Calculated properties

amorphous Al2O3/amorphous InGaZn4O7 heterostructure, Al atom (bonded to 5 O at 1.80 to 2.10 Å; 4.1 Å from the defect's centre; 3.1 Å into the amorphous Al2O3 from the interface) at an O vacancy with added 2 H (charge +4; 0.3 Å into the amorphous InGaZn4O7 from the interface) in a stack
functional: PBEsol ΔSCF on HSE06 geometries
remark: atoms' shifts narrowly missed their lab check; one small model of the interface; includes a wider rearrangement of the stack; atoms move off their sites; the passivant doesn't stay bonded at the defect; the frozen core made Al's shifts 12% off in test molecules
core-level shift (CLS) of Al 2p from its mean binding energy inside the pristine (defect-free) amorphous Al2O3: 1.82 eV
Al 2p ΔBE (initial-state part, ref. mean BE inside a-Al2O3 without the defect): 1.96 eV
Al 2p CLS, screening part (ref. mean line inside defect-free a-Al2O3): -0.14 eV

amorphous InGaZnO4 (a-InGaZnO4), Zn atom (bonded to 4 O; 3.57 Å from the defect) at an O vacancy holding one H (charge +1; as H on metal; the missing O was bonded to 1 Ga and 2 Zn; nearest metals Zn at 1.8 Å, Zn at 2.6 Å, Ga at 3.5 Å, Zn at 3.6 Å and Zn at 3.6 Å)
functional: DFT (r2SCAN)
remark: not checked against measurements; a learned potential made the glass; includes a lasting rearrangement of the glass; without the cell's charged background, about 0.2 eV higher per unit of positive charge; with the core hole its sign may differ
Zn 1s XPS binding energy shift (initial-state approximation) referenced to the mean of all Zn sites in the defect-free film: 0.44 eV
Zn 1s binding energy shift without final-state effects, relative to the same atom in the absence of the defect: -0.01 eV

clean tungsten (110) surface, reaction Zr(NMe2)4 → Zr(NMe2)3* + NMe2* (Zr(NMe2)4 = tetrakis(dimethylamido)zirconium), slab cell with a surface area of 1.13 nm²
functional: rev-vdW-DF2//r²SCAN+rVV10
remark: not checked against measurements
energy change of reaction from isolated reactants to adsorbed products: -3.81 eV

bare Ru(0001), reaction Ru(tmm)(CO)3 → C7H5O3Ru* + H* (by C-H scission; Ru(tmm)(CO)3 = tricarbonyl(trimethylenemethane)ruthenium) at a full inhibitor layer of 1,3-dimethylimidazol-2-ylidene (bound by IMe → C5H7N2* + ½ H2; 3.8 per nm²), 1.57 nm² cell, gas at 10 Pa
functional: transition-state theory on optB88-vdW//r²SCAN+rVV10
remark: not checked against measurements; from a constrained structure, not a true saddle; with estimated vibrations
Arrhenius activation energy of the reaction from the adsorbed state at 250 °C: 4.25 eV
log k (base 10, k in s⁻¹) for the surface reaction from the adsorbed state at 250 °C: -28.5
log10 of the reaction probability per impingement at T = 250 °C: -41.0

amorphous InGaZnO_x (In/Ga/Zn molar ratio 5/1/3), O atom (bonded to 1 In, 1 Ga and 2 Zn at 1.80 to 2.22 Å), undefected host, quenched structure no. 2
functional: HSE06 on r²SCAN geometries
remark: such values missed their lab check; a learned potential made the glass
electric quadrupole coupling constant C_Q of the O-17 nucleus: -2.60 MHz

the gas-phase dissociation TeMe(CF3) → Te(CF3) + CH3
functional: r²SCAN-D4//ωB97X-D3(BJ)
remark: not checked against measurements
BDE at 0 K: 2.16 eV

two-atom system of uncharged F and W in free space, lowest electronic state found, head-on collision, vs. center-of-mass energy
functional: scalar-relativistic r²SCAN
remark: not checked against measurements
distance of closest approach r_0 at E = 300 eV: 0.694 angstrom
distance of closest approach r_0 at E = 1000 eV: 0.4947 angstrom
distance of closest approach r_0 at E = 3000 eV: 0.3381 angstrom

monoclinic hafnium(IV) oxide [P21/c, monoclinic], Co_i diffusion, path: the lowest for long-range travel within one plane, charge 0
functional: DFT (PBEsol)
remark: a rival form or path lies close; not checked against measurements
migration volume ΔV_m = ∂E_m/∂P: 8.0 Å3

α-cristobalite SiO2(101) surface with 4.9 single silanols/nm², etch step (*O)GeF3 + HCl(g) → *OH + GeClF3(g) (HCl breaking the last Ge-O back bond; once the site has reacted with 2 HF; Ge in place of the reacting Si atom; the site also has a dative bond to *OH), 1.63 nm² slab model
functional: transition-state theory on RPBE//r²SCAN+rVV10
remark: r2SCAN+rVV10 missed its lab check on barriers
log10 reaction rate (s⁻¹ per free site, from gas, 1 Torr, 25 °C): -16.0
log10 reaction rate (s⁻¹ per free site, from gas, 1 Torr, 250 °C): -8.1
log10 reaction rate (s⁻¹ per free site, from gas, 1 Torr, 600 °C): -3.7

amorphous HfO2/amorphous In3GaZn2O8 heterostructure, O vacancy (charge +2; 1.6 Å into the amorphous In3GaZn2O8 from the interface; nearest its centre are Zn at 2.2 Å, O at 2.2 Å and O at 2.3 Å) in a stack
functional: PBEsol on HSE06 geometries
remark: atoms' shifts narrowly missed their lab check; one small model of the interface; includes a wider rearrangement of the stack
defect-induced initial-state In 3d core-level shift for one atom 3.2 Å from the defect center: 0.21 eV
defect-induced initial-state O 1s core-level shift for one atom 3.2 Å from the defect center: 0.24 eV
defect-induced initial-state O 1s core-level shift for one atom 3.4 Å from the defect center: 0.19 eV
defect-induced initial-state O 1s core-level shift for one atom 3.6 Å from the defect center: 0.34 eV
defect-induced initial-state Hf 4f core-level shift for one atom 3.7 Å from the defect center: 0.30 eV

clean molybdenum (110) surface, inhibitor layer of 1-octanethiol (bound by OctSH → C8H17S* + ½ H2), slab cell with a surface area of 1.54 nm²
functional: RPBE//r²SCAN+rVV10
remark: r2SCAN+rVV10 missed its lab check on layers' densities and losses
reaction energy per added molecule from 0 to 0.7 per nm²: -1.33 eV
reaction energy per added molecule from 0.7 to 1.3 per nm²: -1.32 eV
reaction energy per added molecule from 1.3 to 2 per nm²: -1.08 eV
reaction energy per added molecule from 2 to 2.6 per nm²: -1.45 eV
reaction energy per added molecule from 2.6 to 3.3 per nm²: -1.18 eV
reaction energy per added molecule from 3.3 to 3.9 per nm²: -1.11 eV

amorphous Al2O3 with 7.2 OH per nm², dicarbonyl(cyclopentadienyl)(ethyl)ruthenium adsorbed, 1.11 nm² cell
functional: transition-state theory on rev-vdW-DF2//r²SCAN+rVV10
remark: not checked against measurements; includes a surface proton's move; one patch of a glass that a learned potential made; the slab has a lower form
Arrhenius E_a for molecular desorption at 250 °C: 0.70 eV
log10 k_des (k_des in s⁻¹) for desorption of the intact molecule at 150 °C: 10.1
log10 k_des (k_des in s⁻¹) for desorption of the intact molecule at 250 °C: 11.7
log10 k_des (k_des in s⁻¹) for desorption of the intact molecule at 350 °C: 12.8

O-doped Σ5 (001) twist grain boundary of fcc Rh, substituted for Rh, areal solute concentration 1.38 atoms/nm²
functional: r²SCAN + Landauer transport
remark: this method missed its lab check on pure metals' clean boundaries; the solute changed the boundary's structure; may not be converged
additional specific resistance due to the solute: 0.045 fΩ m²
specific resistance (resistance × area): 0.444 fΩ m²
electron reflection coefficient R (mean): 51.4 %
ballistic Landauer conductance per unit area: 1.158 ×10¹⁵ S/m²

Al substituting for Ti at the coincidence interface of C54 TiSi2(001) with Si-terminated 3C-SiC(111), most stable site, one solute atom per 0.59 nm², matched at 3:7 surface cells, rotated by 10.7°, SiC strained by 1.6% and 1%, with a the shortest axis and c the longest
functional: DFT (r2SCAN)
remark: an idealized interface, with no sites tried inside the SiC
shortest Al-Si distance from the solute: 2.53 angstrom
shortest Al-Ti distance from the solute: 2.77 angstrom
Q_Bader(Al solute): 1.67 e
m_Hirshfeld of the Al solute: 0.00 Bohr magnetons
aluminum solute atomic volume from Voronoi analysis: 15.1 Å3

bare Si(100) slab with p(2×2) dimer buckling, surface Si atom (bonded to 3 Si, and to Hf of the adsorbate; 0.2 Å below the adsorbate-free surface's top heavy atom) beside intact adsorbed HfCp(NMe2)3, θ = 0.85 nm⁻²
functional: r²SCAN ΔSCF on r²SCAN+rVV10 geometries
remark: its lab check passed, but had no case like this; partly dissociated, with a bond stretched by over 18%
silicon 2p3/2 ionisation energy referred to the adsorbate-free surface's vacuum level after calibration against a single measured line: 103.56 eV
Si 2p3/2 CLS relative to the substrate component: -0.69 eV
initial-state contribution to the Si 2p3/2 core-level shift relative to the substrate peak: -0.64 eV
Si 2p3/2 core-level shift from the substrate line (final-state part only): -0.05 eV

Cl_O in amorphous In-Ga-Zn-O (In:Ga:Zn = 10:1:1), O site, first coordination shell in the undefected structure: 2 Ga (1.86, 1.87 Å) + 1 Zn (1.97 Å)
functional: DD-PBE0
remark: a learned potential made the glass; not checked against measurements; one site in one model; includes a lasting rearrangement of the glass
O-vacancy filling reaction energy vs. ½Cl2 (q_empty = 0, q_filled = +1, E_F at CBM, favorable below zero): -2.72 eV
O-vacancy filling reaction energy vs. ½Cl2 (q_empty = +2, q_filled = +1, E_F at CBM, favorable below zero): -1.40 eV

two-atom system of uncharged Li and Mo in free space, lowest electronic state found, head-on collision, vs. center-of-mass energy
functional: scalar-relativistic LDA
remark: not checked against measurements
distance of closest approach r_0 at E = 1000 eV: 0.3158 angstrom
distance of closest approach r_0 at E = 3000 eV: 0.1822 angstrom

β-Si3N4 [P63/m], B on Si's site next to a vacancy of N, charge -1, spin 1/2, on the N site with 3 Si at a mean 1.73 Å, about Cs symmetry, nucleus: N with 3 Si at 1.71 to 1.78 Å, 1.78 Å from the atom with the most spin
functional: hybrid DFT (HSE06)
remark: this charge is never the stable one
¹⁴N Fermi contact hyperfine constant: 17.1 MHz
¹⁴N anisotropic hyperfine constant b (A∥ = a + 2b): 1.03 MHz
quadrupolar coupling constant C_Q for nitrogen-14: -2.32 MHz
EFG asymmetry (V_xx − V_yy)/V_zz: 0.18
∫(ρ↑ − ρ↓) dV over the atom's Voronoi cell: 0.024 electrons
N_s↑ − N_s↓ in the atom's PAW sphere: 0.005 electrons

polar o-HfO2 with 6.25% of the cations replaced by In and 1.56% of the O sites left vacant as compensation, Hf30In2O63 SQS (one configuration), (001) film, in-plane strain 0% biaxial, single domain, long axis labelled 1, polarization axis labelled 3 with its sense taken from the fluorite parent
functional: DFT (LDA)
remark: not checked against measurements
C44: 90 GPa
C55: 91 GPa
C66: 127 GPa

polar o-Hf0.5Zr0.5O2 with 3.12% of the cations replaced by Sr and 1.56% of the O sites left vacant as compensation, unstressed, a single quasi-random Zr16Hf15SrO63 supercell, uniform P reversal in which polar and spacer layers trade places
functional: r²SCAN+rVV10
transition-state volume per cation: 33.86 Å3
theoretical band gap (at the transition state): 4.30 eV

a free-standing (110) film of 4 cation layers cut from polar orthorhombic (Pca21) ZrO2, polar axis c, bare
functional: r²SCAN+rVV10
remark: not checked against measurements
E_surf (mean of both faces): 1.80 J/m2
E_rel (reference: bulk monoclinic P21/c): 1080.5 meV per cation
energy of the parent bulk crystal relative to the bulk monoclinic (P21/c) phase: 34.8 meV per cation
magnitude of the vacuum-level offset between the two faces: 0.00 eV

perovskite-phase BaTiO3 with Zr occupying 5 of the Ti sites in 8 formula units, one special quasirandom structure relaxed to zero stress, space group Pm, pseudocubic a ≤ b ≤ c
functional: DFT (PBEsol)
remark: not checked against measurements; functionals give different space groups; includes local shifts around the defects
polar displacement parallel to a averaged over titanium sites: 0.000 angstrom
site-averaged Ti polar displacement δ_b: 0.117 angstrom
mean Ti polar displacement ⟨u_c⟩: 0.118 angstrom

amorphous Ga2O3 (a-Ga2O3), O atom (neighbours Ga at 1.84 Å (which has 4 O), Ga at 1.91 Å (5 O), Ga at 1.96 Å (3 O); 3.28 Å from the defect) at an O vacancy (charge +1; the missing O was bonded to 3 Ga; nearest metals Ga at 1.7 Å, Ga at 2.5 Å, Ga at 2.6 Å, Ga at 3.6 Å and Ga at 3.6 Å)
functional: LAK on r²SCAN geometries
remark: a learned potential made the glass; this form is never the stable one in HSE06
N_s↑ − N_s↓ in the atom's PAW sphere: 0.008 electrons
p-orbital spin population in the atom's PAW sphere: 0.049 electrons

CH2NH on Si-terminated NiSi2(111)
functional: rev-vdW-DF2
remark: this method missed its lab check on binding energies
Gibbs adsorption energy within the harmonic approximation at 200 °C and 10 Pa: -0.11 eV
Gibbs adsorption energy within the harmonic approximation at 300 °C and 10 Pa: 0.15 eV
Gibbs adsorption energy within the harmonic approximation at 400 °C and 10 Pa: 0.41 eV

two-atom system of uncharged W and Ir in free space, lowest-energy electronic solution found, classical scattering integral over the repulsive part of the pair potential, energy as E_CM
functional: scalar-relativistic PBE0
remark: not checked against measurements
momentum-transfer cross section at 100 eV: 5.11 Å²
momentum-transfer cross section at 300 eV: 3.54 Å²
momentum-transfer cross section at 1000 eV: 2.17 Å²
momentum-transfer cross section at 3000 eV: 1.29 Å²

amorphous Hf2Si2O5N2 with one added Ru atom, charge state 0, averaged over cells
functional: DFT (r2SCAN)
remark: a learned potential made the glass
Bader charge of Ru in the initial state of the migration: 0.24 e
net spin moment at the initial site of the migration path: 0 Bohr magnetons
distance from Ru to its nearest atom at the start of migration: 2.09 angstrom
glass strain energy at the initial minimum of the migration path: 1.92 eV

phosphorus atom replacing nickel at the Σ3 [1-10](111) symmetric tilt grain boundary in NiAl of CsCl type, areal solute density 1/0.57 nm⁻²
functional: DFT (PBEsol)
remark: not checked against measurements
ΔW_sep per solute atom (Rice-Wang), solute at the most stable site of either fracture surface, negative for embrittlement: -1.97 eV

crystalline Ti(C12H23P)2Cl4 (C12H23P SMILES: C1CCC(PC2CCCCC2)CC1), molecular crystal in the P21/c structure, primitive cell of 2 formula units
functional: rev-vdW-DF2
ρ_calc: 1.377 g/cc
lattice parameter (unique axis): 10.100 angstrom

Li adatom on free-standing 1L 1H-TaS2 with one V_Ta point defect, at the top of the penetration barrier
functional: rev-vdW-DF2
out-of-plane distance from the center plane of the sheet: 2.43 angstrom
Bader charge of Li: 0.88 e
local magnetic moment on the Li atom from Hirshfeld partitioning: 0.01 Bohr magnetons
total magnetic moment: 0.46 Bohr magnetons
shortest Li-S distance: 2.29 angstrom
sheet deformation energy: 0.63 eV

gaseous IrClBr⁺, quintet, cation of: bromochloroiridium
functional: PBE0-D3(BJ)//ωB97X-D3(BJ)
remark: a ground state's spin is unsure
relative electronic energy of the triplet (quintet = 0): 0.26 eV

adsorbed SiBr2I2 on Si-terminated C54-TiSi2(111)
functional: optB88-vdW//rev-vdW-DF2
remark: the same calculation in rev-vdW-DF2 missed its lab check
energy of adsorption (negative = exothermic): -0.76 eV
E_f (vs. HBr(g), SiH4(g), HI(g), H2(g)): -3.66 eV

Ge [Fd-3m], perfect screw dislocation, Burgers vector 1/2⟨110⟩, line along ⟨110⟩, core structure: glide set, reconstructed with a double period, dipole array with cores 20 Å apart
functional: DFT (r2SCAN)
remark: not checked against measurements
most acute bond angle at the dislocation core: 92 deg
largest bond angle in the core: 126 deg
minimum Voronoi atomic volume deviation from the bulk value in the core region: -3.3 %
max. ΔV/V_bulk of the atomic Voronoi cells at the core: 5.6 %